Calculated properties

| compound | symmetry | system | theory | remark | result | experimental value |
|---|---|---|---|---|---|---|
| tetragonal NpPd2Si2 | I4/mmm, tetragonal | - | r2SCAN | not the ground state | density of states N(E) averaged over approximately EF ± 0.4 eV 0.811 states/eV per atom; spin polarization around the Fermi energy 28.49 %; maximum local spin moment 3.705 Bohr magnetons | - |
| rhombohedral Ba3Sr3Sn2O2 | R-3m, rhombohedral | - | AM05 | - | V/N 29.3 Å³ per atom | - |
| monoclinic Sc4NS | C2/m, monoclinic | Br-for-S substitution, site fraction 1/6 | vdW-DF2 | - | density of states N(E) averaged over approximately EF ± 0.4 eV 0.744 states/eV per atom | - |
| Li2CaBr4 | C2/m | (110) surface, 8.1 Å film | HSE06 | - | theoretical band gap 5.64 eV | - |
| monoclinic W5Ag2(110) surface | C2/m, monoclinic | film 8.7 angstroms in thickness | r2SCAN+SOC | doubtful: it includes the strain energy of another functional's geometry | surface energy γ 2.82 J/m2 | - |
| tetragonal Hf2ZnIn(110) surface | P4/mmm, tetragonal | film 6.4 angstroms in thickness | LDA | - | density of states N(E) averaged over approximately EF ± 0.2 eV 1.077 states/eV per atom | - |
| tetragonal HfSn2SiO8 | I-4m2, tetragonal | neutral missing Hf atom, 48-atom supercell, referenced to the pure elements | LDA | doubtful: it includes the strain energy of another functional's geometry | E_f 18.43 eV | - |
| triclinic Y16Sc3Al5O36 | P1, triclinic | - | LDA | - | ΔEf -3.75 eV/atom | - |
| monoclinic YGaSc4Al4N10 | C2, monoclinic | - | r2SCAN | - | ΔEf -1.58 eV/atom | - |
| orthorhombic HMnNiO3 | Cmc2_1, orthorhombic | Ag-for-Mn substitution, site fraction 1/4 | PBEsol | doubtful: the moment doesn't fit the electron count, so bands are partly filled on this k-mesh | M_tot per cell 3.199 Bohr magnetons; maximum local spin moment 3.105 Bohr magnetons | - |
| trigonal Y3ScC2Se2(11-20) surface | P3m1, trigonal | film 3.7 angstroms in thickness | PBEsol | - | surface energy γ 1.07 J/m2 | - |
| tetragonal Ti3GaC(100) surface | P4/mbm, tetragonal | film 8.7 angstroms in thickness | HSE06 | - | work function 2.59 eV | - |
| monoclinic Fe3Pt2Ni(100) surface | C2/m, monoclinic | film 6.4 angstroms in thickness | PBEsol | - | mean distance to the closest neighbouring atom 2.523 Å; slab thickness d between the centres of the outermost atoms 4.152 Å; shortest interatomic distance 2.499 Å | - |
| MnCo4Ga3 | R-3m | Fe substituting for Co (8-fold site), 1 in 16 | PBEsol+DMFT | - | maximum PM-phase persistent d-shell moment 3.324 Bohr magnetons; max. instantaneous d moment 3.525 Bohr magnetons | - |
| Li5CuO4 | C2/m | (100) surface, 4.5 Å film | TM | - | theoretical band gap 1.15 eV | - |
| Al2SbBi | I-42d | (110) surface, 17.7 Å film | sX-LDA | - | ionisation energy 4.88 eV | - |
| Li4Cl3Br | Pm-3m | Ag substituting for Li (next to 6 Cl), 1 in 16 | LDA | doubtful: it includes the strain energy of another functional's geometry | substitution energy 3.19 eV | - |
| IrSbAs | - | thin film exposing the (001) face, roughly 9 angstroms thick, using the ordered phase's crystallographic axes | r2SCAN | - | work function 4.75 eV | - |
| orthorhombic germanium diselenide | Fdd2, orthorhombic | - | DD-RSH-CAM | - | theoretical largest spacing between adjacent energy levels near the Fermi level 2.997 eV; theoretical occupied-unoccupied gap 2.997 eV | GeSe2 (amorphous, glass): optical gap = 2.24 eV (approximate) |
| orthorhombic FeInGaO4 | Imma, orthorhombic | neutral missing Ga atom, 28-atom host supercell | PBEsol+DMFT | - | maximum PM-phase persistent d-shell moment 4.750 Bohr magnetons; max. instantaneous d moment 4.774 Bohr magnetons | - |
| tetragonal Ag9Zn2Al | P4/mmm, tetragonal | neutral missing Ag atom (site 3 of 4), 24-atom host supercell | r2SCAN | - | average nearest-neighbor outward relaxation at the defect site -0.051 Å; largest host-atom relaxation distance 0.084 Å | - |
| rhombohedral NiB4 | R-3m, rhombohedral | N-for-B substitution (7-fold site), site fraction 1/52 | r2SCAN | - | density of states N(E) averaged over approximately EF ± 0.4 eV 0.157 states/eV per atom | - |
| tetragonal Au6Ag | P4/mmm, tetragonal | - | rev-vdW-DF2 | - | density of states N(E) averaged over approximately EF ± 0.4 eV 0.253 states/eV per atom | - |
| trigonal Ga6N4PAs | P3m1, trigonal | neutral interstitial Ga, 36-atom host supercell | r2SCAN | - | theoretical occupied-unoccupied gap 0.000 eV | - |
| tetragonal AuAg2Sn(100) surface | I-4m2, tetragonal | film 8.6 angstroms in thickness | HISS | doubtful: it includes the strain energy of another functional's geometry | surface energy γ 0.75 J/m2 | - |
| Mo3S2Se4 | - | neutral missing Se atom (site 1 of 4) in a sheet, 27-atom host supercell | PBEsol | doubtful | E_vac − E_CBM 4.34 eV | - |
| W3MoS4Te4 | - | Se substituting for S (site 2 of 2) in a sheet, 1 in 12 | BEEF-vdW | - | theoretical largest spacing between adjacent energy levels near the Fermi level 1.261 eV; theoretical occupied-unoccupied gap 1.261 eV | - |
| Sc2VNi9 | P4/mmm | Zr substituting for V, 1 in 4 | r2SCAN | - | density of states N(E) averaged over approximately EF ± 0.4 eV 0.730 states/eV per atom | - |
| Mg15Sb | P-6m2 | Ag substituting for Mg (site 2 of 5), 1 in 45 | r2SCAN | - | cell length a 6.352 Å; c 10.24 Å; average distance from the impurity site to the 12 nearest atoms 3.098 Å; per-atom volume change ΔV/V0 -1.153 % | - |
| Zr2Zn3Ga3 | Pmmm | neutral Zn vacancy (site 1 of 3), 32-atom cell | PBEsol | - | density of states N(E) averaged over approximately EF ± 0.4 eV 0.323 states/eV per atom | - |
| orthorhombic molybdenum disilicide(001) surface | Pnma, orthorhombic | film 12.5 angstroms in thickness | TASK | - | density of states N(E) averaged over approximately EF ± 0.2 eV 0.153 states/eV per atom | - |
| orthorhombic LaIrAl2(110) surface | Cmcm, orthorhombic | film 7.8 angstroms in thickness | PBEsol | - | density of states N(E) averaged over approximately EF ± 0.2 eV 0.743 states/eV per atom | - |